First-principles data

1. NiRhGa2 (space group P4/mmm): r²SCAN CIE 1976 lightness 75, colour parameter a* 1, b* value -3, C*_ab 3
2. NNbTi₂ (space group R3̄m): r²SCAN reflectance at 450 nm 51 %, reflectance at 550 nm 52 %, reflectance at 633 nm 52 %, reflectance at 650 nm 53 %